Crystal; Case; Method; Remark; Result
isolated Mg⁰–Tl⁰ atom pair; lowest-lying state found, rV(r)/(Z_1Z_2) in atomic units; scalar-relativistic r2SCAN; "not checked against measurements; lacks spin-orbit coupling, which matters here"; "screening function at an interatomic distance of 2.6 Å -5.64e-05; screening function at an interatomic distance of 2.8 Å -9.38e-05"
near-interface H_i at the GaN(0001)/Al₂O₃ interface; interface 2: amorphous Al₂O₃ on the (000-1) N-terminated face of GaN, site 4.6 Å into the Al₂O₃, bonded to 1 O at q = +1, to 1 Al at q = -1; DFT-HSE06; "one site in one model; its depth differs with its charge; this method missed its lab check"; spacing of the (q/q−1) and (q+1/q) charge transition levels, U_eff = ε(q/q−1) − ε(q+1/q), at q = 0 -3.49 eV